Simulation summary

Crystal & Symmetry & Case & Functional & Remark & Result & measured \\
\hline
HfTiS$_2$Se$_2$ & - & In-on-Hf substitution in a sheet, 16.7% In doping & DFT (PBE) & - & DOS near E$_F$ (about ±0.4 eV) 0.155 states/eV per atom & - \\
VSe$_2$ & P$\bar{3}$m1 & free-standing 2D crystal, layer count 1 & PBE+D3(BJ) & - & magnetic moment 0.20 Bohr magnetons per atom & - \\
IrSbS & Pmn2$_1$ & - & PW91 & doubtful: it includes the strain energy of another functional's geometry & formation enthalpy -0.42 eV per atom & - \\
Be$_2$Li & Fd$\bar{3}$m & neutral antisite Li on the Be sublattice, supercell size: 48 atoms, chemical potential limit: Be-rich & PET-MAD-S 1.6 (machine-learned potential) & - & defect formation enthalpy ΔH$_f$ 0.56 eV & - \\
Cs$_2$SnI$_6$(111) surface & Fm$\bar{3}$m & 7.0-Å-thick slab & PET-MAD-S 1.6 (machine-learned potential) & - & surface energy per unit area 0.07 J m-2 & - \\
Cu & Fm-3m & (110) surface, 7.6 Å film & DFT (PBE) & - & DOS near E$_F$ (about ±0.2 eV) 0.329 states/eV per atom & - \\
GeSiO$_4$(010) surface & Cmmm & 15.3-Å-thick slab & HSE03 & - & calculated E$_g$ (direct) 3.888 eV & - \\
Cd$_5$S$_4$Se(11$\bar{2}$0) surface & R3m & 8.3-Å-thick slab & DFT (PBEsol) & - & surface energy per unit area 0.39 J m-2 & - \\
Pd & - & film, in (110) orientation,, film thickness ~8 Å & optB88-vdW & - & DOS near E$_F$ (about ±0.2 eV) 2.414 states/eV per atom & - \\
C54 TiSi$_2$(001) surface & Fddd & 6.4-Å-thick slab & revPBE & - & work function 3.67 eV & TiSi2 (Fddd): work function 3.95 eV \\
Cu2ZrPd & P4/mmm & - & DFT (PBE) & - & calculated E$_{gap}$ 0.00 eV & - \\
BaCaTi$_2$O$_6$ & P4mm & neutral Ti vacancy (5-fold site), supercell of 30 atoms & DFT (PBE) & doubtful: the result may have an error that comes from the set-up or the analysis & mean radial shift ⟨Δr⟩ of the defect's first neighbours (negative if inward) 0.129 Å & - \\
Bi$_2$Se & I4$_1$/amd & - & DFT (PBEsol) & - & cell length a 8.169 Å; unit cell dimension c 5.624 Å & - \\
InGaP$_2$ & P3m1 & Fe-on-Ga substitution (site 1 of 3), 1 out of 9 & DFT (PBE) & doubtful: the moment doesn't fit the electron count, so bands are partly filled on this k-mesh & cell spin magnetic moment 4.282 μB; maximum local spin moment 3.207 μB & - \\
Ga$_3$AlSb$_4$(11$\bar{2}$0) surface & P3m1 & 4.3-Å-thick slab & DFT (PBEsol) & - & surface energy per unit area 0.47 J m-2 & - \\
fcc NbH$_2$ & - & neutral Nb vacancy, supercell of 24 atoms & BLYP & - & DOS near E$_F$ (about ±0.4 eV) 0.408 states/eV per atom & - \\
HgZnSSe & R3m & (11-20) surface, 4.1 Å film & DFT (PBEsol) & - & IP 5.70 eV & - \\
NbPt$_2$(001) surface & Immm & 12.7-Å-thick slab & RPBE & - & work function 5.08 eV & - \\
B$_4$PN$_3$ & P$\bar{4}$3m & neutral P vacancy, supercell of 64 atoms & DFT (PBE) & doubtful & cell spin magnetic moment 0.417 μB; maximum local spin moment 0.024 μB & - \\
α-cristobalite GeO2 & P41212 & (001) surface, 7.2 Å film & HSE06@PBE & - & calculated E$_{gap}$ 3.82 eV & bulk GeO2 (amorphous): optical gap 5.6 eV (absorption edge, fused glass) \\
AuCu$_3$Sn$_4$(10$\bar{1}$0) surface & P$\bar{3}$m1 & 7.2-Å-thick slab & PBE+D3(BJ) & - & work function 4.09 eV & - \\
BN & P$\bar{6}$m2 & free-standing 2D crystal, 2-layer & r2SCAN+rVV10 & - & cleavage energy 0.40 J m-2 & - \\
AlB$_2$P$_2$As(11$\bar{2}$0) surface & P3m1 & 8.7-Å-thick slab & PBE+D3(BJ) & doubtful: it includes the strain energy of another functional's geometry & surface energy per unit area 1.18 J m-2 & - \\
Na$_2$ZnSnO$_4$ & C2/m & - & DFT (PBEsol) & - & bulk modulus K 109 GPa & - \\